{"formula": "CuMnO2", "sg": "P-1", "case": "biaxial ε_∥ = +3%, (001) plane", "xc": "MACE-MPA-0 (machine-learned potential)", "energy relative to the unstrained structure [meV/atom]": 11.47, "avg. in-plane stress (+ = tension) [GPa]": 4.824}
{"formula": "ordered Cd0.5Zn0.5Te", "sg": "Pmn2_1", "case": "+2% biaxial (001) strain at constant perpendicular cell length", "xc": "bond-order (force field)", "energy relative to the unstrained structure [meV/atom]": 7.849, "avg. in-plane stress (+ = tension) [GPa]": 1.963}
{"formula": "CsAg2In2As3", "sg": "P-4m2", "case": "biaxial ε_∥ = +0.75%, (001) plane", "xc": "SevenNet-0 (machine-learned potential)", "energy relative to the unstrained structure [meV/atom]": 0.322, "avg. in-plane stress (+ = tension) [GPa]": 0.248}
{"formula": "Sr2HfTiO6", "sg": "P4/mmm", "case": "-1.2% uniaxial strain along [001]", "xc": "MACE-MPA-0+D3(BJ) (machine-learned potential)", "energy relative to the unstrained structure [meV/atom]": 1.856, "uniaxial stress (+ tensile, − compressive) [GPa]": -3.887}
{"formula": "WTe2", "case": "2D form, +1.6% in-plane uniaxial strain perpendicular to the shortest lattice vector", "xc": "PET-OMat-S (machine-learned potential)", "energy relative to the unstrained structure [meV/atom]": 2.496, "2D uniaxial stress σ (positive in tension) [N/m]": 1.291}
{"formula": "EuAu2Sn", "sg": "Fm-3m", "case": "biaxial ε_∥ = +2.4%, (110) plane", "xc": "MACE-MPA-0 (machine-learned potential)", "energy relative to the unstrained structure [meV/atom]": 4.876, "avg. in-plane stress (+ = tension) [GPa]": 1.328}
{"formula": "VNi3Te8", "case": "sheet, +0.75% biaxial strain in its plane", "xc": "SevenNet-0 (machine-learned potential)", "energy relative to the unstrained structure [meV/atom]": 0.290, "average in-plane stress (tensile positive) [N/m]": 0.161}
{"formula": "CsSn2Cl5", "sg": "I4/mcm", "case": "+2% biaxial (001) strain at constant perpendicular cell length", "xc": "DFT-PBE", "energy relative to the unstrained structure [meV/atom]": 1.631, "avg. in-plane stress (+ = tension) [GPa]": 0.489}